Formula & Space group & Case & Theory & Remark & Electron band mass [m_0] & measured \\
\hline
LiRhSe$_{2}$ & P$\bar{3}$m1 & - & r2SCAN+rVV10 & doubtful & 0.53 & - \\
Kr & P6$_{3}$/mmc & - & HSE06+D3 & - & 0.52 & Kr (solid, Fm-3m): electron mass 0.5 m_e (from Wannier series of methyl iodide impurity, impurity absorption spectra) \\
BaAu$_{2}$SiS$_{3}$Se & C2 & C2 configuration, 50% heteroatomic pairs & r2SCAN meta-GGA & - & 0.32 & - \\
ordered Ga$_{0.5}$Al$_{0.5}$N & Pca2$_{1}$ & - & GLLB-SC & - & 0.27 & - \\
Sr$_{2}$Zr$_{3}$O$_{8}$ & C2/m & at 4 gigapascals & r2SCAN meta-GGA & - & 1.25 & - \\
C$_{6}$H$_{8}$B$_{2}$O$_{4}$ & P$\bar{1}$ & (010)-plane biaxial strain: +2.4% & HSE06+D3 & - & 1.59 & - \\
SnAl$_{2}$O$_{4}$ & Cmcm & - & DFT (PBEsol) & - & 0.54 & - \\
CuC2N3 & Pnma & - & DFT (PBEsol) & doubtful & 0.70 & - \\
Ca$_{3}$WO$_{6}$ & Fm$\bar{3}$m & at 3 gigapascals & DFT-LDA & doubtful & 0.79 & - \\
SrPdO$_{3}$ & P6$_{3}$/mmc & fixed BaPdO$_{3}$ cell & SCAN & - & 1.11 & - \\
Cd$_{3}$HgZnS$_{5}$ & R3m & - & DFT (PBEsol) & - & 0.08 & - \\
HfGeO$_{4}$ & Pmmn & - & LAK & - & 0.33 & - \\
Ge2BiNbO6 & R3 & on the lattice of Sn2BiNbO6 & rev-vdW-DF2 & - & 3.51 & - \\
C7H3F2N & P21/m & at 4 GPa & DFT-LDA & - & 3.83 & - \\
WTe$_{2}$ & P$\bar{6}$m2 & (0001)-plane biaxial strain: -1% & r2SCAN meta-GGA & - & 0.46 & - \\
In$_{3}$Al$_{3}$P$_{4}$As$_{2}$ & P3m1 & (0001)-plane biaxial strain: +1% & HSE06 hybrid DFT & - & 0.12 & - \\